{"formula": "an extra Pt atom in amorphous Al2O3", "case": "charge +4, Fermi level at mid-gap, mean over cells' lowest sites", "xc": "DD-PBE0 on r2SCAN geometries", "remark": "not checked against measurements; a learned potential made the glass; charge or spin leaves the guest in some cells; an electronic state is unsure", "solution energy (against a free Pt atom) [eV]": 2.87}
{"formula": "gaseous CuCp(PMe3)", "case": "name: (cyclopentadienyl)(trimethylphosphine)copper", "xc": "G0W0@ωB97X-D3(BJ)//ωB97X-D3(BJ)", "remark": "not checked against measurements", "binding energy of occupied level 7 (counted from the highest, with levels of like energy grouped) [eV]": 12.5, "binding energy of occupied level 8 (counted from the highest, with levels of like energy grouped) [eV]": 12.8, "binding energy of occupied level 9 (counted from the highest, with levels of like energy grouped) [eV]": 14.2, "binding energy of occupied level 10 (counted from the highest, with levels of like energy grouped) [eV]": 14.6, "binding energy of occupied level 11 (counted from the highest, with levels of like energy grouped) [eV]": 15.4, "binding energy of occupied level 12 (counted from the highest, with levels of like energy grouped) [eV]": 15.8}
{"formula": "gas-phase protolysis Ir(acac)(CO)2 + (CH3)3CNH2 → Ir((CH3)3CNH)(CO)2 + Hacac", "case": "Hacac: acetylacetone (enol), acac: acetylacetonate", "xc": "PBE0-D3(BJ)//ωB97X-D3(BJ)", "remark": "the same calculation in ωB97M-V missed its lab check on transition metals' reaction enthalpies", "reaction enthalpy at 298 K [kJ/mol]": 114.0}
{"formula": "cubic STO", "case": "zinc substituting for titanium", "xc": "HSE06", "distance from the Zn atom to its nearest neighbour, O (charge 0) [Å]": 1.98, "displacement of the Zn atom from the lattice site (charge 0) [Å]": 0.10}